{"formula": "diamond cubic silicon", "case": "Ag_{Si}, charge 0, spin 1/2, about Cs symmetry, nucleus: Si with 3 Si at 2.32 to 2.34 Å and 1 Ag at 2.45 Å, 4.0 Å from the atom with the most spin", "xc": "r²SCAN on HSE06 geometries", "remark": "not the lowest state that a search found; not HSE06's ground state; may be spin-contaminated; sensitive to the k-mesh", "net spin on the atom (in its Voronoi cell) [electrons]": 0.209}